| Crystal | Symmetry | Case | Method | Remark | Result |
|---|---|---|---|---|---|
| RuPdIrSi<sub>6</sub> | P3m1 | - | GGA-PBE | - | N(E) within ~0.2 eV of E<sub>F</sub> 0.348 states/eV per atom |
| CsGaOS | Pmm2 | on the lattice of CsGaOSe | GGA-PBEsol | - | N(E) within ~0.2 eV of E<sub>F</sub> 0.102 states/eV per atom |
| K<sub>2</sub>AgCoF<sub>6</sub> | Fm-3m | biaxial ε<sub>∥</sub> = +0.5%, (001) plane | GGA-PBEsol | doubtful: the cell may not be fully relaxed | N(E) within ~0.2 eV of E<sub>F</sub> 0.967 states/eV per atom; spin polarization near the Fermi level -71.56 %; largest local spin magnetic moment μ<sub>spin</sub> 2.734 Bohr magnetons |
| SnZr<sub>2</sub>CGe<sub>2</sub> | I-4m2 | - | r²SCAN | - | N(E) within ~0.2 eV of E<sub>F</sub> 0.381 states/eV per atom |